{"formula": "MgZrPd2", "sg": "I4/mmm, tetragonal", "xc": "BEEF-vdW", "density of states within about 0.4 eV of the Fermi level [states/eV per atom]": 0.711}
{"formula": "Ti8NbVCo2", "sg": "I4/mmm", "xc": "HSEsol+SOC", "remark": "doubtful: the cells may be in different spin or electronic states, so their differences needn't come from the stated change", "density of states within about 0.4 eV of the Fermi level [states/eV per atom]": 1.063}
{"formula": "SnP", "sg": "Cm, monoclinic", "xc": "DFT-PBEsol", "density of states within about 0.4 eV of the Fermi level [states/eV per atom]": 0.102}
{"formula": "Ru3PdAl4", "sg": "Im-3m, cubic", "xc": "LAK", "density of states within about 0.4 eV of the Fermi level [states/eV per atom]": 0.514}
{"formula": "HfMoGe", "sg": "Pnma, orthorhombic", "xc": "DFT (LDA)", "density of states within about 0.4 eV of the Fermi level [states/eV per atom]": 0.474}
{"formula": "ordered Ba0.5Ca0.5Si2", "sg": "C2221, orthorhombic", "xc": "LDA (VWN)", "density of states within about 0.4 eV of the Fermi level [states/eV per atom]": 0.243}
{"formula": "TaNi3", "sg": "Fmmm, orthorhombic", "xc": "DFT-HSE06", "density of states within about 0.4 eV of the Fermi level [states/eV per atom]": 0.257}
{"formula": "NbWRu6Si4", "sg": "I4/mmm, tetragonal", "case": "at a pressure of 6 GPa", "xc": "DFT-HSE06", "density of states within about 0.4 eV of the Fermi level [states/eV per atom]": 0.339}
{"formula": "Sc6Bi2SbS3", "sg": "C2/m", "xc": "DFT-HSE06", "density of states within about 0.4 eV of the Fermi level [states/eV per atom]": 0.379, "highest zone-centre vibration of the computed cell [cm⁻¹]": 299.6, "energy of mixing from Sc2BiS and Sc2SbS in the R-3m structure [meV/atom]": 1.306}
{"formula": "AuAsS", "sg": "Pnma, orthorhombic", "xc": "vdW-DF-cx", "density of states within about 0.4 eV of the Fermi level [states/eV per atom]": 0.138}
{"formula": "ordered Sn0.25Si0.25Ge0.5", "sg": "Pm, monoclinic", "xc": "r2SCAN+rVV10", "density of states within about 0.4 eV of the Fermi level [states/eV per atom]": 0.045}
{"formula": "Mg6NiPtPd4", "sg": "I4/mmm, tetragonal", "case": "uniaxial [001] strain of +1.6%", "xc": "DFT-r2SCAN", "density of states within about 0.4 eV of the Fermi level [states/eV per atom]": 0.284, "energy relative to the unstrained cell [meV/atom]": 0.777, "uniaxial stress, positive in tension [GPa]": 1.071}
{"formula": "Al2HfN2", "sg": "C2/m, monoclinic", "xc": "r2SCAN+D3(BJ)", "density of states within about 0.4 eV of the Fermi level [states/eV per atom]": 0.280}
{"formula": "CuAu-I-type MnPd", "xc": "DFT-HSE06", "density of states within about 0.4 eV of the Fermi level [states/eV per atom]": 0.240, "largest spin moment on one atom [μB]": 4.517, "observed": "MnPd (CuAuI type, P4/mmm): ordered moment = 4.4 μB (for Mn, 298 K, neutron diffraction)"}
{"formula": "MnN", "sg": "I4/mmm, tetragonal", "xc": "TM", "density of states within about 0.4 eV of the Fermi level [states/eV per atom]": 0.401, "largest spin moment on one atom [μB]": 3.208, "observed": "MnN (θ, tetragonally distorted rocksalt, I4/mmm): ordered moment = 3.3 μB (for Mn, 298 K, neutron powder diffraction)"}
{"formula": "Ge2SSeTe2", "sg": "P3m1, trigonal", "xc": "DFT-r2SCAN", "density of states within about 0.4 eV of the Fermi level [states/eV per atom]": 0.463}
{"formula": "MoCo2NiAl2", "sg": "I4mm, tetragonal", "xc": "PBEsol+SOC", "density of states within about 0.4 eV of the Fermi level [states/eV per atom]": 0.693, "largest spin moment on one atom [μB]": 0.379, "largest orbital moment on one atom, in size [μB]": 0.021}
{"formula": "ScAu4", "sg": "I4/m, tetragonal", "xc": "DFT-HSE06", "density of states within about 0.4 eV of the Fermi level [states/eV per atom]": 0.226, "highest zone-centre vibration of the computed cell [cm⁻¹]": 224.3}
{"formula": "La2Zr2BiPb", "sg": "Imma, orthorhombic", "xc": "DFT-PBEsol", "density of states within about 0.4 eV of the Fermi level [states/eV per atom]": 1.134, "shear modulus (Hill average) [GPa]": 23.72, "Young's modulus (Hill average) [GPa]": 63.75, "highest zone-centre vibration of the computed cell [cm⁻¹]": 193.7, "energy of mixing from LaZrBi and LaZrPb in the P4/nmm structure [meV/atom]": -3.858, "Poisson's ratio (Hill average)": 0.344}
{"formula": "CoAl2", "sg": "Fm-3m", "xc": "DFT (LDA)", "density of states within about 0.4 eV of the Fermi level [states/eV per atom]": 0.578}
{"formula": "Sc2CuRh3Si4", "sg": "C222, orthorhombic", "xc": "DFT-r2SCAN", "density of states within about 0.4 eV of the Fermi level [states/eV per atom]": 0.414, "highest zone-centre vibration of the computed cell [cm⁻¹]": 510.0, "energy of mixing from ScRh2Si2 and ScCu2Si2 in the I4/mmm structure [meV/atom]": 19.69}
{"formula": "CdMnSn", "sg": "P4/nmm, tetragonal", "xc": "PBEsol+SOC", "remark": "not the ground state", "density of states within about 0.4 eV of the Fermi level [states/eV per atom]": 0.709, "largest spin moment on one atom [μB]": 3.402, "largest orbital moment on one atom, in size [μB]": 0.013}
{"formula": "ordered Nb0.5Ta0.5Ru2", "sg": "Amm2, orthorhombic", "xc": "DFT-PBEsol", "density of states within about 0.4 eV of the Fermi level [states/eV per atom]": 0.841, "highest zone-centre vibration of the computed cell [cm⁻¹]": 278.0}
{"formula": "Ga4Al2BSb7", "sg": "R3m, rhombohedral", "xc": "DFT (LDA)", "density of states within about 0.4 eV of the Fermi level [states/eV per atom]": 0.060}
{"formula": "NiAs-type AlAs", "sg": "P63/mmc, hexagonal", "xc": "HISS", "remark": "doubtful", "density of states within about 0.4 eV of the Fermi level [states/eV per atom]": 0.136}
{"formula": "Fe2Ta2TeSe5", "sg": "Pm, monoclinic", "xc": "DFT-r2SCAN", "remark": "not the ground state", "density of states within about 0.4 eV of the Fermi level [states/eV per atom]": 0.329, "spin polarisation near the Fermi level [%]": -54.80, "largest spin moment on one atom [μB]": 2.977}
{"formula": "AlB2-type YB2", "sg": "P6/mmm", "xc": "DFT-HSE06", "density of states within about 0.4 eV of the Fermi level [states/eV per atom]": 0.242}
{"formula": "CoCuNi2", "sg": "P2/m", "xc": "DFT-r2SCAN", "density of states within about 0.4 eV of the Fermi level [states/eV per atom]": 0.987, "spin polarisation near the Fermi level [%]": -68.39, "shear modulus (Hill average) [GPa]": 82.22, "Young's modulus (Hill average) [GPa]": 217.1, "highest zone-centre vibration of the computed cell [cm⁻¹]": 298.0, "largest spin moment on one atom [μB]": 1.984}
{"formula": "Ti4AlBi", "sg": "C2/m", "xc": "DFT-PBEsol", "density of states within about 0.4 eV of the Fermi level [states/eV per atom]": 0.910, "highest zone-centre vibration of the computed cell [cm⁻¹]": 309.3}
{"formula": "Sn7Ge3PbSi", "sg": "P3m1, trigonal", "case": "at a pressure of 4.5 GPa", "xc": "vdW-DF3-opt2", "density of states within about 0.4 eV of the Fermi level [states/eV per atom]": 0.101}
{"formula": "LaCoSi3", "sg": "Fmm2, orthorhombic", "xc": "DFT-r2SCAN", "density of states within about 0.4 eV of the Fermi level [states/eV per atom]": 0.342, "highest zone-centre vibration of the computed cell [cm⁻¹]": 361.3}
{"formula": "HfTe2", "sg": "P-3m1, trigonal", "xc": "DFT-PBEsol", "density of states within about 0.4 eV of the Fermi level [states/eV per atom]": 0.317, "shear modulus (Hill average) [GPa]": 21.89, "Young's modulus (Hill average) [GPa]": 51.99, "elastic constant C11 [GPa]": 75.42, "elastic constant C12 [GPa]": 15.19, "elastic constant C13 [GPa]": 10.94}